First-principles data

At the HISS level, a regular O atom (as a self-trapping site) near the interface of SiO2 on the polar faces of 4H-SiC (1.0 Å into the amorphous SiO2 from interface 1, the Si face, (0001), of 4H-SiC against SiO2, at a site bonded to 2 Si, Fermi level at the VBM of 4H-SiC) (remark: one site in one model; not checked against measurements) shows a formation energy referenced to the neutral as-built site, charge state 0 of 0.00 eV.